Relaxed structures from a DFT study of Mo(CO)6 adsorbed on amorphous HfO2 with 6.7 F per nm²

They can include metastable forms and reference structures, such as a clean host or a free molecule. Learned potentials proposed many of the starting structures, and made any amorphous part.

A slab (C6F8H6Hf28MoO61), relaxed in r2SCAN+rVV10 with the first 49 atoms held:
110
Lattice="11.0452 0 0 -0.3012 10.8186 0 0 0 34" pbc="T T F"
H 3.936 6.808 5
O 4.146 7.473 5.655
H 0.503 1.544 6.021
H 2.618 3.776 6.006
O 1.034 0.885 6.479
O 1.971 3.436 6.627
H 6.892 8.544 6.691
O 1.544 9.102 6.869
O 9.528 8.735 7.066
Hf 3.057 7.979 7.209
H 4.377 10.627 7.22
O 2.018 6.307 7.3
O 4.565 9.685 7.311
O 6.901 8.257 7.61
Hf -0.088 9.996 7.559
O 10.165 4.413 7.75
Hf 2.333 1.742 7.914
O 4.261 1.958 7.916
Hf 1.026 4.792 7.981
H 6.879 6.044 7.958
O 9.872 0.572 8.287
O 6.962 5.309 8.578
O 7.571 2.533 8.751
Hf 8.725 8.243 8.782
O 1.72 0.124 8.932
Hf 5.617 9.168 9.042
O 1.548 3.061 9.13
Hf 8.717 4.309 9.109
O 3.958 7.954 9.117
Hf 5.618 2.347 9.356
O 9.403 6.454 9.389
O 10.53 9.066 9.431
O 5.564 0.263 9.567
Hf 8.797 1.012 9.78
O 7.66 9.826 9.836
O 0.983 5.385 9.872
O 5.046 4.194 9.951
O 6.887 7.56 9.973
O 9.74 2.813 10.215
Hf 6.206 5.764 10.69
O 1.466 8.172 10.661
Hf 0.733 10.249 10.7
Hf -0.152 6.857 10.828
Hf 0.517 3.438 10.92
O 7.726 4.499 10.956
O 4.279 2.079 11.061
O 6.846 1.814 11.203
Hf 3.387 7.977 11.179
O 5.192 9.052 11.168
O 9.952 0.186 11.265
O 0.982 1.502 11.35
O 4.182 6.147 11.363
O 10.294 5.046 11.608
O 2.784 10.201 11.585
Hf 5.148 0.309 11.655
Hf 7.39 8.711 11.735
Hf 4.029 3.965 11.798
O 9.413 8.124 11.805
O 2.045 4.122 12.189
O 6.877 6.835 12.376
O 6.683 10.449 12.518
Hf 7.378 3.162 12.627
O 5.767 4.376 12.651
O 0.424 9.903 12.724
O 0.4 6.861 12.93
Hf 10.741 1.073 12.994
O -0.044 3.156 13.246
O 2.967 8.102 13.231
O 8.808 1.786 13.328
O 3.78 2.778 13.545
O 4.443 0.163 13.578
Hf 10.286 5.135 13.591
O 8.299 4.739 13.753
Hf 10.135 8.613 13.758
Hf 2.225 10.123 13.755
O 7.887 8.676 13.896
O 1.539 1.2 14.026
O 6.43 1.871 14.114
Hf 1.9 3.335 14.13
Hf 7.84 0.181 14.188
Hf 7.493 6.61 14.235
O 9.557 10.516 14.35
O 3.293 5.224 14.424
Hf 1.896 6.87 14.399
O 9.486 6.825 14.616
F 5.457 7.118 14.644
O 0.828 5.039 14.847
Hf 4.599 1.677 14.927
O 0.949 8.627 14.86
F 3.008 10.816 15.639
F 5.189 3.647 15.712
Hf 4.629 5.597 15.803
F 2.83 2.684 15.876
F 6.775 5.63 15.923
F 6.544 10.685 15.853
F 3.156 7.157 16.059
O 5.004 1.39 17.259
O 5.705 7.866 17.278
F 4.181 5.343 17.639
O 1.357 9.235 17.84
C 4.805 0.531 18.013
C 5.151 8.587 17.972
C 2.368 9.441 18.315
Mo 4.175 9.825 19.263
C 5.942 10.214 20.233
C 3.845 8.162 20.476
C 3.479 0.233 20.595
O 6.926 10.438 20.764
O 3.678 7.241 21.122
O 2.933 0.912 21.328

A slab (C6F8H6Hf28MoO61), relaxed in r2SCAN+rVV10 with the first 49 atoms held:
110
Lattice="11.0452 0 0 -0.3012 10.8186 0 0 0 34" pbc="T T F"
H 3.936 6.808 5
O 4.146 7.473 5.655
H 0.503 1.544 6.021
H 2.618 3.776 6.006
O 1.034 0.885 6.479
O 1.971 3.436 6.627
H 6.892 8.544 6.691
O 1.544 9.102 6.869
O 9.528 8.735 7.066
Hf 3.057 7.979 7.209
H 4.377 10.627 7.22
O 2.018 6.307 7.3
O 4.565 9.685 7.311
O 6.901 8.257 7.61
Hf -0.088 9.996 7.559
O 10.165 4.413 7.75
Hf 2.333 1.742 7.914
O 4.261 1.958 7.916
Hf 1.026 4.792 7.981
H 6.879 6.044 7.958
O 9.872 0.572 8.287
O 6.962 5.309 8.578
O 7.571 2.533 8.751
Hf 8.725 8.243 8.782
O 1.72 0.124 8.932
Hf 5.617 9.168 9.042
O 1.548 3.061 9.13
Hf 8.717 4.309 9.109
O 3.958 7.954 9.117
Hf 5.618 2.347 9.356
O 9.403 6.454 9.389
O 10.53 9.066 9.431
O 5.564 0.263 9.567
Hf 8.797 1.012 9.78
O 7.66 9.826 9.836
O 0.983 5.385 9.872
O 5.046 4.194 9.951
O 6.887 7.56 9.973
O 9.74 2.813 10.215
Hf 6.206 5.764 10.69
O 1.466 8.172 10.661
Hf 0.733 10.249 10.7
Hf -0.152 6.857 10.828
Hf 0.517 3.438 10.92
O 7.726 4.499 10.956
O 4.279 2.079 11.061
O 6.846 1.814 11.203
Hf 3.387 7.977 11.179
O 5.192 9.052 11.168
O 9.953 0.186 11.264
O 0.983 1.502 11.351
O 4.182 6.147 11.362
O 10.294 5.046 11.609
O 2.784 10.201 11.585
Hf 5.148 0.309 11.655
Hf 7.389 8.711 11.735
Hf 4.028 3.965 11.796
O 9.413 8.124 11.805
O 2.044 4.124 12.189
O 6.876 6.835 12.377
O 6.683 10.449 12.519
Hf 7.378 3.162 12.627
O 5.767 4.375 12.65
O 0.425 9.904 12.724
O 0.399 6.862 12.931
Hf 10.742 1.074 12.994
O -0.044 3.156 13.246
O 2.967 8.103 13.232
O 8.808 1.786 13.327
O 3.778 2.78 13.542
O 4.442 0.164 13.578
Hf 10.285 5.135 13.592
O 8.298 4.739 13.754
Hf 10.135 8.613 13.757
Hf 2.225 10.124 13.756
O 7.888 8.676 13.895
O 1.539 1.2 14.027
O 6.431 1.868 14.117
Hf 1.899 3.336 14.13
Hf 7.842 0.18 14.188
Hf 7.492 6.61 14.236
O 9.559 10.516 14.349
O 3.294 5.228 14.425
Hf 1.896 6.871 14.399
O 9.485 6.825 14.617
F 5.457 7.123 14.648
O 0.828 5.04 14.847
Hf 4.598 1.681 14.924
O 0.95 8.628 14.861
F 3.312 0.002 15.641
F 5.191 3.652 15.704
Hf 4.626 5.6 15.808
F 2.832 2.687 15.876
F 6.774 5.634 15.926
F 6.562 10.676 15.86
F 3.149 7.156 16.063
O 5.026 1.395 17.248
O 5.657 7.831 17.299
F 4.162 5.322 17.635
O 1.356 9.301 17.868
C 4.831 0.538 18.004
C 5.123 8.572 17.99
C 2.369 9.494 18.342
Mo 4.191 9.851 19.272
C 5.987 10.21 20.202
C 3.831 8.227 20.53
C 3.548 0.309 20.596
O 6.989 10.417 20.705
O 3.64 7.334 21.206
O 3.033 1.017 21.324

A slab (C6F8H6Hf28MoO61), relaxed in r2SCAN+rVV10 with the first 49 atoms held:
110
Lattice="11.0452 0 0 -0.3012 10.8186 0 0 0 34" pbc="T T F"
H 3.936 6.808 5
O 4.146 7.473 5.655
H 0.503 1.544 6.021
H 2.618 3.776 6.006
O 1.034 0.885 6.479
O 1.971 3.436 6.627
H 6.892 8.544 6.691
O 1.544 9.102 6.869
O 9.528 8.735 7.066
Hf 3.057 7.979 7.209
H 4.377 10.627 7.22
O 2.018 6.307 7.3
O 4.565 9.685 7.311
O 6.901 8.257 7.61
Hf -0.088 9.996 7.559
O 10.165 4.413 7.75
Hf 2.333 1.742 7.914
O 4.261 1.958 7.916
Hf 1.026 4.792 7.981
H 6.879 6.044 7.958
O 9.872 0.572 8.287
O 6.962 5.309 8.578
O 7.571 2.533 8.751
Hf 8.725 8.243 8.782
O 1.72 0.124 8.932
Hf 5.617 9.168 9.042
O 1.548 3.061 9.13
Hf 8.717 4.309 9.109
O 3.958 7.954 9.117
Hf 5.618 2.347 9.356
O 9.403 6.454 9.389
O 10.53 9.066 9.431
O 5.564 0.263 9.567
Hf 8.797 1.012 9.78
O 7.66 9.826 9.836
O 0.983 5.385 9.872
O 5.046 4.194 9.951
O 6.887 7.56 9.973
O 9.74 2.813 10.215
Hf 6.206 5.764 10.69
O 1.466 8.172 10.661
Hf 0.733 10.249 10.7
Hf -0.152 6.857 10.828
Hf 0.517 3.438 10.92
O 7.726 4.499 10.956
O 4.279 2.079 11.061
O 6.846 1.814 11.203
Hf 3.387 7.977 11.179
O 5.192 9.052 11.168
O 9.958 0.183 11.262
O 0.988 1.502 11.349
O 4.183 6.147 11.358
O 10.297 5.049 11.619
O 2.787 10.202 11.586
Hf 5.146 0.305 11.653
Hf 7.388 8.711 11.733
Hf 4.027 3.968 11.794
O 9.415 8.121 11.803
O 2.044 4.123 12.178
O 6.851 6.846 12.391
O 6.681 10.443 12.514
Hf 7.376 3.161 12.627
O 5.764 4.372 12.653
O 0.434 9.904 12.725
O 0.396 6.865 12.936
Hf 10.75 1.078 12.991
O -0.037 3.158 13.238
O 2.973 8.105 13.233
O 8.816 1.792 13.311
O 3.774 2.767 13.525
O 4.45 0.151 13.578
Hf 10.282 5.127 13.604
O 8.284 4.76 13.736
Hf 10.143 8.614 13.755
Hf 2.23 10.126 13.766
O 7.909 8.682 13.886
O 1.544 1.206 14.031
O 6.443 1.842 14.138
Hf 1.901 3.34 14.118
Hf 7.863 0.18 14.176
Hf 7.505 6.627 14.243
O 9.578 10.524 14.346
O 3.304 5.232 14.362
Hf 1.896 6.873 14.397
O 9.492 6.827 14.628
F 5.489 7.188 14.74
O 0.843 5.043 14.843
Hf 4.582 1.675 14.915
O 0.96 8.634 14.867
F 3.326 0.054 15.646
F 5.233 3.666 15.622
Hf 4.629 5.591 15.753
F 2.859 2.729 15.871
F 6.736 10.653 15.91
F 6.792 5.658 15.95
O 9.466 3.306 16.053
F 3.159 7.106 16.062
C 8.885 2.957 16.975
O 5.285 1.531 17.184
F 4.262 5.282 17.594
C 6.261 1.845 17.724
O 8.725 10.184 18.196
C 8.64 0.42 18.374
Mo 7.946 2.339 18.689
C 7.262 4.268 18.976
O 6.91 5.338 19.136
C 9.691 2.799 19.726
O 10.641 3.047 20.299
C 7.08 1.752 20.467
O 6.603 1.43 21.449
